First-principles data

Q: What does r²SCAN give for Co on an interfacial Si site (coincidence interface, Si-terminated CoSi2(111) / Ru(0001)) (most stable site, one antisite atom per 0.86 nm², matched at 7:13 surface cells, rotated by 5.2°, Ru strained by 2% and 2%) (remark: an idealized interface, with no sites tried inside the Ru)?
A: The distance from the Co antisite atom to the nearest Si atom is 2.30 Å, the d_min(Co-Co) from the antisite atom is 2.55 Å, the Co antisite Bader charge is -0.26 e, the local magnetic moment (Hirshfeld) on the Co antisite atom is 0.00 μ_B and the V_Voronoi of the Co antisite atom is 10.8 Å³.